{"formula": "monoclinic Na3Zn2PtO6", "sg": "#12", "xc": "HSE", "theoretical VBM–CBM gap [eV]": 0.0}
{"formula": "monoclinic CaMn5Cl12", "sg": "#12", "xc": "HSE", "theoretical VBM–CBM gap [eV]": 4.8}